Computed values

formula; symmetry; functional; result
RuBeSi; I4mm, No. 107; DFT-r2SCAN; heat of formation -0.59 eV/atom
MoIr₂(100) surface; Pmmn, No. 59; DFT-r2SCAN; γ_surf 2.58 J m-2